* Ga2AlBP4 (I-42m, No. 121): r²SCAN-L ΔEf -0.45 eV atom⁻¹
* ZrMoSi4C6 (Pmm2, No. 25): HSE06 ΔEf -0.02 eV atom⁻¹
* TaBS (R-3m): RPA@r²SCAN ΔEf -1.05 eV atom⁻¹
* YNbGa (P4/nmm, No. 129): rev-vdW-DF2 ΔEf -0.43 eV atom⁻¹
* YGaTe3 (Cmc21, No. 36): r²SCAN+D3(BJ)-ATM ΔEf -1.01 eV atom⁻¹
* ScBS3 (C2/m, No. 12): r2SCAN ΔEf -1.15 eV atom⁻¹
* LaAgInGa2 (Imm2, No. 44): r2SCAN ΔEf -0.51 eV atom⁻¹
* MgLa2TiO6 (C2/m, No. 12): PBEsol ΔEf -3.39 eV atom⁻¹
* Lu3Zn2Ga (P4/mmm, No. 123): PET-OMat-S (machine-learned potential) ΔEf -0.42 eV atom⁻¹
* BaSi4O9 (C2, No. 5): MACE-MPA-0 (machine-learned potential) ΔEf -2.95 eV atom⁻¹
* Pb2Ge7Si (Imm2, No. 44): r2SCAN ΔEf 0.15 eV atom⁻¹
* Rb3P (rubidium phosphide) (P63/mmc, No. 194): MACE-MPA-0 (machine-learned potential) ΔEf -0.15 eV atom⁻¹
* HgSnAsSb (I212121, No. 24): vdW-DF-cx (remark: doubtful: it includes the strain energy of another functional's geometry) ΔEf 0.05 eV atom⁻¹
* Ga5P4As (R3m, No. 160): PET-OMat-S (machine-learned potential) ΔEf -0.40 eV atom⁻¹
* Na2PtS2 (Cmc21, No. 36): r²SCAN+SOC ΔEf -1.03 eV atom⁻¹
* Cs2AuCl (R3m, No. 160): PET-MAD-S 1.6 (machine-learned potential) ΔEf -1.25 eV atom⁻¹